First-principles data

crystal & symmetry & system & theory & remark & result \\
\hline
CsErZnTe3 & Cmcm & - & first-order quasi-harmonic phonons in HSE06 (with r2SCAN's k-mesh correction) & - & proportion of the positive thermal expansion contribution cancelled by negative-Grüneisen phonons at 300 K in HSE06 0.00 %; HSE06 axial thermal expansivity along a at T = 300 K 15.9 ppm/K; thermal expansion coefficient along the b axis at 300 K (HSE06) 40.0 ppm/K; HSE06 α_c at 300 K 15.7 ppm/K; lowest principal CTE at 300 K (HSE06) 15.7 ppm/K; largest principal thermal expansion coefficient α_max (HSE06, 300 K) 40.0 ppm/K \\
cubic ZrCo4Al & F-43m & (211) slab & r²SCAN & - & γ_surf 2.30 J/m2 \\
orthorhombic Sc2Au & Pnma & (210) slab & PBEsol & - & γ_surf 1.47 J/m2 \\
cubic Ba2AuBi & Fm-3m & - & r²SCAN & - & volumetric mass density 7.76 g/cm^3; signed distance to the hull of all other phases (positive above) 26 meV/atom; atomization energy per atom 3.48 eV/atom \\
triclinic Li16MgFe8B7O32 & P1 & - & HSE06 & the magnetic order is undecided & total magnetic moment per atom 0.14 μ_B/atom \\
HfNb2Mo & Fm-3m & (110) surface & r²SCAN & - & γ_surf 2.12 J/m2 \\
rhombohedral Li2Pb2S3 & R-3m & - & HSE06+D3 & - & V/N 20.9 A^3/atom \\
monoclinic YBi15O24 & Pm & - & HSE06 & - & calculated E_gap 2.56 eV \\
hexagonal LaAg2Ga3 & P6/mmm & (10-10) slab & r²SCAN & - & γ_surf 0.81 J/m2 \\
monoclinic Tb2Ir2In & C2/c & (010) slab & r²SCAN & - & E_vac − E_F 3.63 eV \\
monoclinic Sc4ZrV23Ge24 & C2 & - & r²SCAN & - & G 102 GPa; Young's modulus 247 GPa \\
orthorhombic Pr3NSe3 & Pnma & - & HSE06 & 4f levels left out & calculated E_g (direct) 1.68 eV \\
Cs3GeTe3 & C2/c & - & r2SCAN+rVV10 & - & bulk modulus B_0 13 GPa \\
tetragonal Sr6Cu3N5 & P42mc & - & r2SCANh & - & calculated E_gap 1.37 eV \\
CaAgAsO4 & Cmcm & - & r2SCANh & - & formation energy per atom -1.85 eV/atom \\
monoclinic Tl3PbBi & C2/m & (201) slab & r2SCAN+rVV10 & - & γ_surf 0.45 J/m2 \\